First-principles data

HfTi2N3 [P-3m1] was studied in WC (remark: doubtful: it includes the strain energy of another functional's geometry), where its enthalpy of formation equals -1.86 eV per atom.
Experiment gives Cs2O (R-3m) an electron affinity of 0.6 eV (n-type). The (11-20) surface of Cs2O [R-3m] (6.4 Å film) was studied in DFT-LDA, where its CBM depth below vacuum equals 1.97 eV.
Within rigid-ion Morse (force field), Ti3Sr2BaO9 [P3m1] (remark: doubtful) is found to have a volume of 12.3 Å³/atom.
Copper-site manganese in CuAl2 [P-3m1] (1 in every 9 substituted) was studied in DFT (PBEsol), where its ΔE_sub equals 0.38 eV.
Within mBJ, a neutral oxygen vacancy (site 1 of 8) in Al4ZnMgO8 [Cm] (supercell of 28 atoms) is found to have a theoretical maximum gap around the Fermi energy of 3.144 eV and a theoretical E_LUMO − E_HOMO of 3.144 eV.
Within MACE-MPA-0 (machine-learned potential), TiTa2C3 [Immm] is found to have a volume of 10.8 Å³/atom.
Within rev-vdW-DF2, a sheet of MnBi2Se2Te2 [R3m] (2 layers) is found to have a net magnetization of 0.71 μ_B/atom.
Within PBE+D3, zinc germanium nitride(11-20) surface [R3m] (8.0 Å thick) (remark: doubtful: it includes the strain energy of another functional's geometry) is found to have a γ_surf of 1.62 J/m2.
Within DFT (PBEsol), Y2Sc3N5 [C2/m] is found to have a unit cell dimension a of 10.33 Å, a cell length b of 4.653 Å, a cell parameter along the c axis of 7.317 Å, a density ρ of 5.093 g cm⁻³, a nearest-neighbor distance averaged over all atoms of 2.255 Å and an average distance from Y to its 6 nearest neighbors of 2.355 Å.
Al4CuPt(110) surface [Cmme] (8.9 Å thick) was studied in DFT (PBE), where its nearest-neighbor distance averaged over all atoms equals 2.522 Å, its slab thickness between the outermost nuclei equals 7.425 Å and its shortest interatomic distance equals 2.477 Å.
The (100) surface of GaAl3 [P21/m] (19.9 Å film) was studied in DFT (PBEsol), where its DOS near EF (about ±0.2 eV) equals 0.395 states/eV per atom.
In the lab, InN (P63mc) shows an electron affinity of 5.8 eV. wurtzite indium nitride(11-20) surface (3.5 Å thick) was studied in DFT (PBE), where its CBM depth below vacuum equals 4.43 eV.